Task: estimate the HSE06 hybrid DFT result for Sc3AlN4 (Pm-3m, cubic) (at 20 GPa).
Answer: computed smallest direct gap 1.265 eV

Q: What does DFT (PBEsol) give for BeCu2Br3Cl (Cm, monoclinic)?
A: The atomic volume is 22 A^3/atom.

Q: What does DFT (PBEsol) give for K2ZrWO6 (Fm-3m, cubic)?
A: The bulk modulus B0 is 179 GPa.

Task: estimate the OFR2 result for Pt3GeSi2 (C222) (remark: doubtful).
Answer: atomic volume 16 A^3/atom